Calculated properties

Ca3Sm2PuN6 [C2/m]; r2SCAN shifted to the HSE06 gap; index of refraction for b-polarized light (589 nm): 2.88; refractive index at 589 nm for light polarized nearly perpendicular to the ab plane: 2.80; 589 nm refractive index along an indicatrix axis inclined at 3° to a: 3.14
CsVMoF6 [Imma]; r2SCAN+U shifted to the HSE06 gap; RI at 589 nm (along a): 1.58; index of refraction for b-polarized light (589 nm): 1.55; refractive index n in the crystallographic c direction at λ = 589 nm: 1.58